According to r2SCAN+rVV10, PH3 adsorbed on H-capped silicon (100)-(2×1) surface, one H on each atom of the dimers (cell footprint 1.18 nm²) has a minimum P(molecule)–H(surface) distance of 2.86 Å.